When K4ZnNiSe4 (C2/m, No. 12) is calculated with LAK (remark: doubtful: it includes the strain energy of another functional's geometry), the enthalpy of mixing ΔH_mix from the Immm end members K2NiSe2 and K2ZnSe2 is 2.374 meV per atom.